{"compound": "rhodium metal", "space_group": "Fm-3m, No. 225", "system": "cleavage fracture on a (111) plane decorated with Ti_Rh substitutional defects, titanium sheet concentration 4.0/nm², equivalent to 1 in every 4 primitive planar cells, neutral supercell, split at an interlayer distance of 2.19 Å", "method": "PBEsol on rescaled r2SCAN geometries", "remark": "not checked against measurements; may be of another magnetic state", "change in rigid work of separation per Ti atom relative to the pure crystal [eV]": 0.34, "ideal cleavage strength (rigid separation, estimated at the opening where the r2SCAN stress peaks) [GPa]": 37.6, "relative change in peak traction compared with the pure crystal, estimated at the r2SCAN peak opening [%]": -0.6}
{"compound": "ruthenium monosilicide", "space_group": "Pm-3m, No. 221", "system": "silver on the ruthenium site (AgRu), chemical potentials bounded by the elemental phases or spontaneous vacancy formation, competing compounds not considered", "method": "optB86b-vdW on r2SCAN geometries", "remark": "not checked against measurements; may not be converged with the cell's size", "Ag impurity formation energy in the Ru-rich limit, referenced to bulk Ag [eV]": 3.08, "Ag impurity formation energy in the Si-rich limit, referenced to bulk Ag [eV]": 2.48}
{"compound": "a-GaZnO (Ga:Zn = 2:1)", "system": "O atom (bonded to 2 Ga and 1 Zn at 1.82 to 1.98 Å), pristine structure from quench run 6", "method": "HSE06 on r2SCAN geometries", "remark": "such values missed their lab check; a learned potential made the glass", "¹⁷O quadrupolar coupling constant C_Q [MHz]": 5.89}
{"compound": "TiN", "space_group": "Fm-3m", "system": "cleavage through a sheet of Pt on Ti sites in the (100) plane, 2.79 Pt per nm² or 1 per 4 primitive cells of the plane, neutral cell, cut between atomic planes 2.12 Å apart, with Ti and N outermost on both sides", "method": "PBEsol on rescaled r2SCAN geometries", "remark": "not checked against measurements", "relaxed ΔW_sep per Pt atom (bulk-to-surface E_seg, negative if embrittling) [eV]": -2.08, "relative change in relaxed work of separation with respect to the pure crystal [%]": -31.7, "relaxed W_sep (total for the two surfaces) [J/m^2]": 2.03}
{"compound": "galena (PbS)", "space_group": "Fm-3m", "system": "Si on S's site", "method": "r2SCAN+rVV10", "remark": "this charge state isn't settled", "Bader charge of the Si atom in charge state +2 [e]": 0.33, "Bader charge of the Si atom in charge state -1 [e]": -0.71, "Bader charge of the Si atom in charge state -2 [e]": -0.82}
{"compound": "molybdenum segregated at the Cu(111)∥Ru(0001) coincidence interface", "system": "one impurity atom per 0.72 nm², near-coincidence match of 13:12 surface cells, in-plane rotation 16.1°, misfit accommodated by straining the ruthenium -2.7% and -2.7%", "method": "DFT (PBEsol)", "remark": "the same calculation in r2SCAN missed its lab check; an idealized interface, with no sites tried inside the Ru; the conductor would break within itself first", "Δ(2γ_int) per solute atom in the Rice-Wang model, solute on the Cu fracture surface (negative = embrittling) [eV]": 1.02}
{"compound": "ClF3 on hydroxylated wurtzite-phase ZnO(0001) carrying 5.6 μ-OH groups per nm²", "system": "coverage 0.92 per nm², reacted: split into F2Cl (on O and Zn) and F (on Zn), 1 Cl-F bond opened", "method": "RPBE-D3//r2SCAN+rVV10", "remark": "not checked against measurements; the slab has an unscreened polarization field; other products may be lower", "reactive adsorption energy relative to the gas-phase molecule (negative = exothermic) [eV]": -3.53}
{"compound": "aluminum nitride", "system": "potassium on the aluminum site (KAl), charge -1, spin 1/2, about Cs symmetry, nucleus: Al with 4 N at 1.87 to 1.90 Å, 4.48 Å from the atom with the most spin, mean of 2 alike", "method": "r2SCAN on HSE06 geometries", "remark": "the isotropic part lacks core polarization", "isotropic component of the aluminum-27 hyperfine interaction [MHz]": 4.32, "²⁷Al anisotropic hyperfine constant b (A∥ = a + 2b) [MHz]": 1.61}